Simulation summary

Formula, Case, Theory, Remark, Isotropic ⁴³Ca hyperfine coupling a [MHz], Axial ⁴³Ca hyperfine coupling b (A∥ = a + 2b) [MHz]
c-elemental silicon, "Caᵢ, charge +1, spin 1/2, about C3v symmetry, nucleus: Ca with 10 Si at 2.55 to 2.83 Å, part of the defect and with the most spin", PBEsol on HSE06 geometries, probably depends on the cell's size; the isotropic part lacks core polarization, -0.28, -0.35